First-principles data

compound; symmetry; theory; theoretical band gap [eV]
tetragonal KNa2BN2; No. 139; DD-r²SCANH; 4.47